First-principles data

orthorhombic AgPdSrK (#38) | PBEsol | computed Eg 0.00 eV